First-principles data

compound; symmetry; case; method; remark; result
Sc2TeSe; R3m; R3m atomic arrangement with 55% mixed pairs; r²SCAN; -; "mean density of states in a window of roughly ±0.4 eV centred on E_F 0.551 states/eV per atom; energy difference ΔE with respect to the R3m arrangement having 40% dissimilar-atom pairs 30.23 meV atom⁻¹"
VPd2Cu; Fmmm; -; OFR2; -; "mean density of states in a window of roughly ±0.4 eV centred on E_F 0.744 states/eV per atom; maximum site-projected spin moment 1.517 μ_B"
vanadium(IV) oxide; Pbcn; -; r²SCAN; -; "mean density of states in a window of roughly ±0.4 eV centred on E_F 0.337 states/eV per atom; spin polarization P close to the Fermi level 99.96 %"
GdLa3O; P4/mmm; -; GGA-PBEsol; -; "mean density of states in a window of roughly ±0.4 eV centred on E_F 1.244 states/eV per atom; Hill-averaged shear modulus G_H 32.67 GPa; isotropic Young's modulus in the Voigt–Reuss–Hill (VRH) scheme 81.87 GPa; stiffness matrix element C11 88.54 GPa; stiffness matrix element C12 36.47 GPa; stiffness matrix element C13 38.83 GPa"
Ti2TaMoC3; P-1; -; r2SCAN+D3(BJ)+SOC; -; mean density of states in a window of roughly ±0.4 eV centred on E_F 0.415 states/eV per atom
FeIn2SnO6; R-3; spins alternating (10-10) planes; r²SCAN; doubtful: the cells may be in different spin or electronic states, so their differences needn't come from the stated change; "mean density of states in a window of roughly ±0.4 eV centred on E_F 0.159 states/eV per atom; total energy with respect to the ferromagnetically initialised solution -172.2 meV per Fe atom"
LuPd3Au; P1; P1 atomic arrangement with 39% mixed pairs; HSE; -; mean density of states in a window of roughly ±0.4 eV centred on E_F 0.376 states/eV per atom
ScFeAl2; Cmcm; no spin; GGA-PBEsol; -; "mean density of states in a window of roughly ±0.4 eV centred on E_F 0.918 states/eV per atom; total energy with respect to the ferromagnetically initialised solution 0.00 meV per Fe atom"
Ga6As3Sb2Bi; C2/m; on the lattice of Sc6As3Sb2Bi; GGA-PBEsol; -; mean density of states in a window of roughly ±0.4 eV centred on E_F 0.483 states/eV per atom
Al2Ni; Pnma; -; vdW-DF-C09; -; mean density of states in a window of roughly ±0.4 eV centred on E_F 0.251 states/eV per atom
FeNi7B4; Cmm2; +3% [001]/[010] shear strain; GGA-PBEsol; -; "mean density of states in a window of roughly ±0.4 eV centred on E_F 0.704 states/eV per atom; spin polarization P close to the Fermi level -10.83 %; maximum site-projected spin moment 1.624 μ_B; strain energy 2.571 meV atom⁻¹; tangential stress 3.216 GPa"
Mg2Sc2Pd3Pt9; I4/mmm; -; r2SCAN+SOC; -; mean density of states in a window of roughly ±0.4 eV centred on E_F 0.767 states/eV per atom
Mg2Sn5S5Se2; R3m; under biaxial strain of -2.4% in the (10-10) plane, other dimensions fixed; r²SCAN; -; "mean density of states in a window of roughly ±0.4 eV centred on E_F 0.057 states/eV per atom; strain energy 12.77 meV atom⁻¹; avg. in-plane stress (+ = tension) -3.848 GPa"
Rh5PtAl6; Cmmm; -; HSE; -; mean density of states in a window of roughly ±0.4 eV centred on E_F 0.219 states/eV per atom
Hf2Zr2C2SeS; P-6m2; P-6m2 order with 32% unlike pairs; rSCAN; -; mean density of states in a window of roughly ±0.4 eV centred on E_F 0.205 states/eV per atom
V2CrMo3Mn6; I4mm; pressure: 4.5 GPa; r²SCAN; -; mean density of states in a window of roughly ±0.4 eV centred on E_F 0.965 states/eV per atom
Li7Mn5O12; P2/m; -; OFR2; -; "mean density of states in a window of roughly ±0.4 eV centred on E_F 0.231 states/eV per atom; spin polarization P close to the Fermi level -98.97 %; maximum site-projected spin moment 2.317 μ_B"
PtCoNi2Si8; R-3m; pressure: 6 GPa; rSCAN; -; mean density of states in a window of roughly ±0.4 eV centred on E_F 0.183 states/eV per atom
Co3AgAu2Sb6; R-3; -; GGA-PBEsol; -; mean density of states in a window of roughly ±0.4 eV centred on E_F 0.651 states/eV per atom
Mg3InHf4Co6; Pm; -; GGA-PBEsol; doubtful: the average over energy may be far from the value at the Fermi level itself, and can even change the other way; mean density of states in a window of roughly ±0.4 eV centred on E_F 0.825 states/eV per atom
C14 YOs2; -; under biaxial strain of +3.6% in the (0001) plane, other dimensions fixed; GGA-PBEsol; -; "mean density of states in a window of roughly ±0.4 eV centred on E_F 1.047 states/eV per atom; strain energy 66.18 meV atom⁻¹; avg. in-plane stress (+ = tension) 15.24 GPa"
NiSiP2; Ima2; -; GGA-PBEsol; -; "mean density of states in a window of roughly ±0.4 eV centred on E_F 0.473 states/eV per atom; energy relative to the P-4m2 ordering 37.38 meV atom⁻¹"
Y3ScGa2Se6; Cm; -0.8% isotropic strain within the (100) plane; HSE; -; "mean density of states in a window of roughly ±0.4 eV centred on E_F 0.401 states/eV per atom; strain energy 1.020 meV atom⁻¹; avg. in-plane stress (+ = tension) -0.834 GPa"
Sn3WSe8; R-3m; -; rev-vdW-DF2; doubtful: the average over energy may be far from the value at the Fermi level itself, and can even change the other way; mean density of states in a window of roughly ±0.4 eV centred on E_F 0.533 states/eV per atom